compound, space group, case, functional, remark, result
SnSi2Ge3(100) slab, "I-4m2, #119", "6.1 Å film, hydrogen-capped", HSE06@PBE, -, calculated min. direct gap 1.683 eV
HfPtS2Se2(110) slab, "Imm2, #44", 5.3 Å film, BLYP, doubtful: it includes the strain energy of another functional's geometry, surface energy σ 0.28 J m-2